Crystal, Symmetry, System, Functional, Result
Fe5Ni3, Cmmm, "(110) surface, ending in Fe over Ni", DFT-r2SCAN, work function 4.29 eV
GaAlAsP, R3m, "(01-18) surface, ending in GaAlAsP over GaAlAsP", DFT-r2SCAN, average surface energy 0.86 J/m^2; offset of the empty surface band minimum below the bulk CBM 0.39 eV; half the trace of the mean surface stress tensor (tensile positive) 0.6 N/m